Computed values

| Compound | Symmetry | Case | Functional | Remark | Result |
|---|---|---|---|---|---|
| reaction Ni(Me-amd)2* → Ni(CH3NC(CH3)NCH2)(Me-amd)* + H* on Al/Ni-terminated NiAl(110) | - | Me-amd: N,N'-dimethylacetamidinate | harmonic transition-state theory on optB88-vdW//rev-vdW-DF2 | the same calculation in rev-vdW-DF2 missed its lab check on barriers | decadic logarithm of the forward rate coefficient in s⁻¹ at 200 °C 0.3; decadic logarithm of the forward rate coefficient in s⁻¹ at 300 °C 2.3; decadic logarithm of the forward rate coefficient in s⁻¹ at 400 °C 3.8; log10 of the reverse reaction rate per site in s⁻¹ at unit coverages and 300 °C 6.4; log10 of the reactive sticking coefficient at 300 °C 0.0 |
| splitting of RuCl(CO)* into RuCl* and CO* on the RuAl(100) surface with aluminum as the outermost layer | - | - | harmonic transition-state theory on rev-vdW-DF2 | this method missed its lab check on barriers | decadic logarithm of the forward rate coefficient in s⁻¹ at 200 °C -4.2; decadic logarithm of the forward rate coefficient in s⁻¹ at 300 °C -1.3; decadic logarithm of the forward rate coefficient in s⁻¹ at 400 °C 0.8; log10 of the reverse reaction rate per site in s⁻¹ at unit coverages and 300 °C 8.8 |
| interstitial hydrogen in amorphous indium gallium oxide (In:Ga = 1:1) | - | charge state -1, H forms a hydroxyl on an O with two Ga neighbours (1.98, 2.04 Å) and one In (2.44 Å), nearest other O 1.61 Å from H | DFT-r2SCAN | a learned potential made the glass; this method's wavenumbers just missed their lab check | ω(O-H), harmonic stretch 2976 cm^-1; O-H bond length 1.001 Å; Bader charge of the hydrogen atom 0.62 e |
| the reaction CCCCC* → CCCC* + C* on Al-terminated Al3Ti(110) | - | - | RPBE//rev-vdW-DF2 | not checked against measurements | reaction energy with each species adsorbed separately 0.87 eV |
| gaseous GaMe(Me-amd) | - | name: (N,N'-dimethylacetamidinato)(methyl)gallium | ωB97M-V//ωB97X-D3(BJ) | - | Ga 4p weight in the excess-electron MO of the relaxed anion 36 %; Ga 4s weight in the excess-electron MO of the relaxed anion 32 %; C 2p weight in the excess-electron MO of the relaxed anion 17 %; fraction of the excess-electron orbital not spanned by the occupied free-atom shells at the anion equilibrium geometry 5 %; r_rms of the extra electron's orbital in the relaxed anion 2.1 Å |
| gas-phase reaction Lu(OMe)3 → LuH(OMe)2 + HCHO | - | - | CCSD(T)//PBE0-D3(BJ) | not checked against measurements | reaction enthalpy change, ΔH_rxn (298 K) 251.2 kJ mol⁻¹ |
| low-cristobalite SiO2(101) carrying 4.9 single silanol (≡Si–OH) sites per nm² | - | etch step (*O)3Si(NH2) + HCl(g) → (*O)3SiCl + NH3(g) (HCl replacing NH2), 1.63 nm² slab model | rev-vdW-DF2//r²SCAN+rVV10 | r2SCAN+rVV10 missed its lab check on barriers; a higher saddle may lie on the way; the saddle covers only a later part of the step | reaction barrier relative to the initial structure of the pathway 0.77 eV; transition-state energy minus the sum of the isolated reactant energies -0.02 eV |
| gaseous RuCl(OH)⁻ | - | quartet, anion of: chloro(hydroxo)ruthenium | ωB97X-D3(BJ) | - | Ru–Cl distance 2.316 Å; Ru–O distance 1.980 Å; θ_Cl-Ru-O 180 degrees |
| free-standing rutile (P42/mnm) TiO2(110) slab with 6 cation layers | - | 2×1 lateral cell, bare surfaces | r²SCAN+rVV10 | not checked against measurements | eff. coordination no., cation layer 1 from the surface, avg. of both faces 5.0; eff. coordination no., cation layer 2 from the surface, avg. of both faces 5.6; eff. coordination no., cation layer 3 from the surface, avg. of both faces 5.7 |
| O-precovered Mo(110) (10.7 O per nm²) with adsorbed C6H6 | - | lateral cell area: 1.12 nm² | r²SCAN+rVV10//rev-vdW-DF2 | the same calculation in rev-vdW-DF2 missed its lab check on clean surfaces; the layer rearranges into a higher form than its reference, and a lower one may exist; the layer has a lower arrangement that the search missed | E_ad (negative = bound) -1.91 eV; shift in adsorption energy vs. the clean surface (positive if weaker) 0.89 eV |
| ReY3B7 | #63 | structure optimized with r2SCAN, axes chosen so that b > c > a | HSE06 + Boltzmann transport with a constant mean free path | the same calculation in r2SCAN missed its lab check; the mean Hall coefficient's sign depends on the scattering that is assumed | 295 K ordinary Hall coeff. (low field, B along a, − for electrons, + for holes) -4.04 ×10⁻¹⁰ m³/C; ordinary low-field Hall coefficient R_H for B ∥ b at 295 K (negative for electrons) 9.64 ×10⁻¹⁰ m³/C; ordinary weak-field Hall coefficient at 295 K with the field along the c axis (negative for electron-like carriers) 11.3 ×10⁻¹⁰ m³/C; 295 K ordinary Hall coeff. (low field, avg. over directions, − for electrons, + for holes) 5.62 ×10⁻¹⁰ m³/C |
| Rh | Fm-3m | in uniaxial strain normal to (100), lateral lattice held | DFT-r2SCAN | run without spin, though a magnetic state lies lower at the highest stress; past the first instability in r2SCAN | elastic strain energy per atom under a tensile strain of 30% 845.9 meV/atom |